Q: What does r2SCAN on r2SCAN+rVV10 geometries give for the reaction Si-H + HBr → Si-Br + H2 of one molecule with one Si-H bond in non-crystalline SiCN hydrogenated to 39 at.% H (cell formula Si36N22C28H54) (at one 1.47 Å bond picked as typical, with the attacked Si bonded to 1 H and 3 N, and the leaving H to 1 Si) (remark: the same calculation in r2SCAN+rVV10 missed its lab check on reaction energies; the glass is a bond-switching model)?
A: The final-state energy relative to the free reactant molecule and pristine glass (by-product in the gas phase, negative if exoergic) is -0.28 eV.

Q: What does optB88-vdW//rev-vdW-DF2 give for the elementary step AlH(CH3)2* + RhF6* → AlH(CH3)2F* + RhF5* on Al/Rh-terminated RhAl(110) (remark: this method puts whole depositions too far uphill; a bond is so stretched that an adsorbate may be little more than its pieces; a pose with a barely broken bond is lower)?
A: The reaction energy at infinite separation of the adsorbed species is -3.96 eV.

Task: estimate the r2SCAN+rVV10 result for the reaction GeH3* → GeH2* + H* (decomposition of an adsorbed fragment; the group's H moves to a surface Si atom that is two bonds from its site, and its Ge atom bonds to a surface Si atom that is bonded to its site) at the two atoms of one dimer (Si-GeH3 and Si-H) on otherwise bare Si(001)-(2×1) strained +3.0% in plane (2.51 nm² cell) (remark: not checked against measurements; a bare dimer is flat rather than buckled in some state; on this stretched face a flat dimer may be lower; the path was followed in a higher electronic state).
Answer: reaction energy (ΔE_rxn) -0.32 eV

Task: estimate the RPBE//rev-vdW-DF2 result for the reaction cyclo[C(CHCH)CHCHCHCHCH]* + O* → cyclo[C(CHCH)CCHCHCHCH]* + OH* on Mo(321) (remark: not checked against measurements).
Answer: reaction energy at infinite separation of the adsorbed species 0.79 eV

Task: estimate the rev-vdW-DF2//r2SCAN+rVV10 result for the reaction GeH2(g) → GeH2* (addition to dangling bonds; the Ge atom bridges the two sites) at the two atoms of one dimer (bare Ge and bare Ge) on hydrogen-passivated (2×1) reconstruction of the silicon (001) surface, outside the reaction site (2.36 nm² cell) (remark: not checked against measurements).
Answer: ΔE_rxn from the separated reactants to the product -2.32 eV

Q: What does rev-vdW-DF2//r2SCAN+rVV10 give for the reaction O-[C3H9Si]* + Si2Cl6 → O-Si(SiCl3)Cl2* + [C3H9Si]Cl at a full inhibitor layer of (dimethylamino)trimethylsilane (bound by SiMe3(NMe2) + H* → SiC3H9* + C2H7N; 0.7 per nm²) on methylated amorphous SiO2 (a model of SiOCH), with 2.8 Si-CH3 and 1.4 OH per nm² (1.45 nm² cell) (remark: not checked against measurements; one patch of a glass that a learned potential made; the slab may have a lower form)?
A: The ΔE_rxn (separated reactants → adsorbed products) is -0.47 eV and the overall reaction energy, separated reactants to separated products is -0.31 eV.

Task: estimate the RPBE//rev-vdW-DF2 result for c-[C(CH(CH2)2)CCHC(CH3)(O)CCH]* + O* → c-[C(CH(CH)(CH2))CCHC(CH3)(O)CCH]* + OH* on Ru(10-15) (remark: not checked against measurements).
Answer: reaction energy at infinite separation of the adsorbed species -0.05 eV

Task: estimate the r2SCAN+rVV10//rev-vdW-DF2 result for H2* + Cl* → HCl* + H* on Rh(111) (7.0 Cl/nm² precoverage) (1.01 nm² cell) (remark: not checked against measurements; the slab's lower magnetic state isn't used).
Answer: reaction energy at infinite separation of the adsorbed species -0.24 eV

Q: What does optB88-vdW//rev-vdW-DF2 give for the dissociation of adsorbed CH3C(O)N into adsorbed CH2C(O)N and H on Cu(111) (remark: not checked against measurements)?
A: The reaction energy at infinite separation of the adsorbed species is 1.37 eV.

Q: What does optB88-vdW//rev-vdW-DF2 give for the reaction Sc(Me-amd)Cp2* → Sc(cyclo[CCHCHCHCH])(Me-amd)(Cp)* + H* on Al/Sc-terminated Al3Sc(111) (Me-amd: N,N'-dimethylacetamidinate) (remark: this method puts whole depositions too far uphill)?
A: The reaction energy at infinite separation of the adsorbed species is -1.11 eV.

Q: What does optB88-vdW//rev-vdW-DF2 give for the reaction CH3CH2CH* → CH3CH2C* + H* on Si/Ti-terminated C54-TiSi2(131) (axes a < b < c) (remark: not checked against measurements)?
A: The reaction energy at infinite separation of the adsorbed species is 0.22 eV.

Q: What does optB88-vdW//rev-vdW-DF2 give for the reaction cyclo[CH2CH2CH2CH2CH2]* → cyclo[CH2CH2CH2CH2CH]* + H* on Ir(211) (remark: not checked against measurements)?
A: The reaction energy at infinite separation of the adsorbed species is -0.53 eV.

Q: What does rev-vdW-DF2 give for CH3NCH2* → CH2NCH2* + H* on the Si-terminated tetragonal MoSi2(112) surface (remark: not checked against measurements)?
A: The reaction energy at infinite separation of the adsorbed species is -0.43 eV.

Q: What does RPBE//r2SCAN+rVV10 give for the reaction C (second layer) + Si (top layer) → C (top layer) + Si (second layer) (direct exchange between the top two layers; the two bonded atoms swap places directly, with no adatom or vacancy to help) on clean Si(001)-2×1 (2.36 nm² cell) (remark: not checked against measurements; a bare dimer is flat rather than buckled in some state)?
A: The reaction energy (ΔE_rxn) is -0.38 eV and the best-site reaction energy to the product, among the sites sampled is -0.51 eV.

Task: estimate the RPBE//rev-vdW-DF2 result for the elementary step W(CH3)Cl5* + H* → WCl5* + CH4* on W(110) (remark: this method puts whole depositions too far uphill).
Answer: reaction energy at infinite separation of the adsorbed species -2.62 eV

Q: What does HSE06-D3(BJ)//r2SCAN+rVV10 give for the reaction O-H* + Ru(tmm)(CO)3 → O-Ru(CO)3(tmm·H)* (Ru(tmm)(CO)3 = tricarbonyl(trimethylenemethane)ruthenium) at a full inhibitor layer of acetylacetone (enol) (bound by Hacac + OH* → C5H7O2* + H2O; 2.8 per nm²) on wurtzite CoO(0001) with 5.7 bridging OH per nm² (a model of native cobalt oxide) (1.40 nm² cell) (remark: not checked against measurements; other bonds change too)?
A: The ΔE_rxn (separated reactants → adsorbed products) is 0.05 eV.

Task: estimate the RPBE//rev-vdW-DF2 result for CH3CH2CH3* → CH3CH2CH2* + H* on Al/Co-terminated CoAl(110) (remark: not checked against measurements).
Answer: reaction energy at infinite separation of the adsorbed species 0.09 eV

Task: estimate the HSE06-D3(BJ)//r2SCAN+rVV10 result for the reaction O-H* + HfCp2Cl2 → O-Hf(C5H5)2Cl* + HCl (HfCp2Cl2 = dichlorobis(cyclopentadienyl)hafnium) at a full inhibitor layer of butanethiol (bound by BuSH + OH* → C4H9S* + H2O; 3.3 per nm²), less one molecule per cell, on amorphous HfO2 with 6.7 OH/nm² (1.19 nm² cell) (remark: not checked against measurements; one patch of a glass that a learned potential made).
Answer: overall reaction energy, separated reactants to separated products -0.28 eV